First-principles data

[HSE06@PBE] CuAu-ordered Ga0.5Al0.5N, (110) in-plane biaxial strain of -1%: calculated minimum direct band gap = 3.999 eV
[HSE06@PBE] orthorhombic KAgPdBr4 (Pmmm): calculated minimum direct band gap = 2.289 eV